DFT results

a •Al≡N3 dangling bond with an added H, near the interface of Si3N4 on polar-face Al0.25Ga0.75N (0.7 Å into the Al0.25Ga0.75N from interface 1, the metal face, (0001), of Al0.25Ga0.75N against Si3N4) was studied in DFT-r2SCAN (remark: one site in one model; this method missed its lab check), where its Al-H bond length (charge state 0) equals 1.594 Å, its harmonic Al-H stretch wavenumber (charge state 0) equals 1908 cm-1, its anharmonic Al-H stretch wavenumber (charge state 0) equals 1868 cm-1, its harmonic Al-D stretch wavenumber (charge state 0) equals 1373 cm-1 and its anharmonic Al-D stretch wavenumber (charge state 0) equals 1353 cm-1.